First-principles data

r2SCAN run on In7N2P3As2 (Cm), As-site Sn (site 1 of 2), dopant: Sn, 25% (remark: doubtful) finished: net spin magnetization integrated over the cell = 0.333 μ_B, largest atomic spin magnetic moment = 0.095 μ_B
r2SCAN+SOC run on D022 NbPd3 (I4/mmm), Re substituting for Pd (site 1 of 2), 1 in 27 finished: D(E) averaged from about 0.4 eV below to about 0.4 eV above EF = 0.525 states/eV per atom
WC run on hexagonal TaB2, Ta-site Ti, substituted fraction x = 1/8 finished: D(E) averaged from about 0.4 eV below to about 0.4 eV above EF = 0.306 states/eV per atom
HSE06 run on Ti5N2 (P-1), neutral Ti vacancy (site 2 of 3), N-rich environment, 28 atoms per supercell (remark: doubtful: it includes the strain energy of another functional's geometry) finished: E_f = 1.99 eV
HSE06 run on HfNiGe (F-43m), (110) surface, d_slab = 12.3 Å finished: theoretical VBM–CBM gap = 0.38 eV
r2SCAN run on V4InC2Sb (P-6m2), vanadium-site Ta (site 2 of 2), substituted fraction x = 1/16 finished: D(E) averaged from about 0.4 eV below to about 0.4 eV above EF = 0.723 states/eV per atom
r2SCAN+D4 run on ZnAu2F8 (P2_1/c), Zn-site Ag, substituted fraction x = 1/4 finished: theoretical max. energy gap near EF = 1.411 eV, theoretical ε(lowest unoccupied) − ε(highest occupied) = 0.622 eV
HSE06 run on La6Ir2CoAu (R3), Ir-site Pt (next to 1 Co and 6 La), substituted fraction x = 1/6 (remark: doubtful: it includes the strain energy of another functional's geometry) finished: substitution energy E_sub = -0.72 eV
MACE-MPA-0 (machine-learned potential) run on Mo4Rh8CoNi3 (Cm) finished: E_form = -0.17 eV atom⁻¹
EV93 run on In2B2As3Sb (Cm), (010) surface, d_slab = 5.6 Å finished: D(E) averaged from about 0.2 eV below to about 0.2 eV above EF = 0.225 states/eV per atom
HSE12s run on NbW2 (P-3m1), neutral W antisite on the Nb site, calculated in a cell of 36 atoms finished: D(E) averaged from about 0.4 eV below to about 0.4 eV above EF = 0.402 states/eV per atom
PBEsol run on CdAt2 (Fdd2) finished: me* = 0.15 mₑ
PBEsol+DMFT run on FePtMn3Ni3 (Pm) finished: theoretical VBM–CBM gap = 0.00 eV
r2SCAN+SOC run on Hf2As (P-62m), (10-10) surface, 6.2 Å film finished: surface energy σ = 1.55 J m-2
r2SCAN run on Zr8Al3In (Imm2) finished: E_form = -0.39 eV atom⁻¹
r2SCAN+SOC run on Ba3Cu4P4 (P-3m1), neutral P vacancy (4-fold site), 33-atom host supercell, chemical potentials taken from the elemental phases (remark: doubtful: it includes the strain energy of another functional's geometry) finished: E_f = 0.52 eV